Computed values

* glassy SiO2, reaction Si-O + CH3OH → Si-OCH3 + H-O of one molecule with one Si-O bond, lowest found in a search over such bonds: PBE0-D3(BJ) on r2SCAN+rVV10 geometries (remark: barely checked against measurements; a learned potential made the glass; probably about 0.2 eV too low, to judge by coupled cluster on molecules) transition-state energy (relative to the free gas and the empty glass) 0.24 eV